## InGaZnO4 in the amorphous phase, O atom (bonded to 3 In and 1 Zn; 3.90 Å from the defect) at an O vacancy holding two H (charge 0; as two H on metals; the missing O was bonded to 1 Ga and 2 Zn; nearest metals Zn at 1.5 Å, Zn at 2.7 Å, Zn at 2.8 Å, Zn at 3.5 Å and Ga at 3.5 Å)
r²SCAN results
remark: not checked against measurements; a learned potential made the glass; the structure isn't a minimum in HSE06; includes a lasting rearrangement of the glass; with the core hole its sign may differ
O 1s XPS binding energy shift (initial-state approximation) referenced to the mean of all O sites in the defect-free film: -0.03 eV
initial-state chemical shift of the O 1s XPS binding energy from the same atom's defect-free value: -0.11 eV